Computed values

YbGa (110) surface in Pm-3m, No. 221, 10.0 Å thick by PBEsol -> work function 3.15 eV
SnGeTe₃, In_Ge in a sheet, site fraction 1/6 by MS1 -> work function 4.93 eV
VAl₅ (10-10) surface in P6₃22, No. 182, 4.2 Å thick by r2SCAN -> work function 4.15 eV
MnAl₂Ge (001) surface in Cmcm, No. 63, 3.9 Å thick by HSE12 (remark: doubtful) -> work function 4.42 eV
Heusler ZrCu₂In (110) surface, 9.0 Å thick by HSE06 -> work function 4.54 eV
NiBi2O6 in P42/mnm, (001) surface, 19.5 Å film by LDA -> work function 5.35 eV
Sc₅SnTe₅ (100) surface in C2/m, No. 12, 12.2 Å thick by r2SCAN -> work function 3.89 eV
BaSrCuGe (11-20) surface in R3m, No. 160, 4.3 Å thick by r2SCAN -> work function 2.49 eV
TiVC (100) surface in I-4m2, No. 119, 6.2 Å thick by PBEsol -> work function 3.84 eV
Cu₂STe in P4mm, No. 99, sheet, 4-layer by r²SCAN+D3(BJ) (remark: doubtful) -> work function 6.27 eV
Au₂Pd₃Sn₂ (001) surface in C2/m, No. 12, 13.0 Å thick by HSE06 -> work function 4.55 eV
Ca₃Ag₂ (100) surface in P4/mbm, No. 127, 4.0 Å thick by r2SCAN -> work function 2.74 eV
Ba₃Au₂Ge₄, (001) film, thickness ≈ 9 Å, indices referred to the ordered cell by HSE03 -> work function 3.28 eV
ZrVS₂Se₂ in P2/m, No. 10, sheet, 1L by HSE12 (remark: doubtful: this k-mesh is coarse for a metal) -> work function 6.55 eV
PtAgCu2 in I4/mmm, (100) surface, 8.0 Å film by PBEsol -> work function 4.95 eV
Sc₆Ru₅Sn (001) surface in Immm, No. 71, 20.3 Å thick by r²SCAN+D3(BJ) -> work function 3.97 eV